Calculated properties

We ran detailed balance with unit sticking on optB88-vdW//rev-vdW-DF2 on CO adsorbed on θ-CuAl2(101) (Al/Cu-terminated) (remark: the same calculation in rev-vdW-DF2 missed its lab check on binding energies) and found that its log10 of the thermal desorption rate constant k_des in s⁻¹ at 200 °C is 9.7, its log10 of the thermal desorption rate constant k_des in s⁻¹ at 300 °C is 10.8 and its log10 of the thermal desorption rate constant k_des in s⁻¹ at 400 °C is 11.6.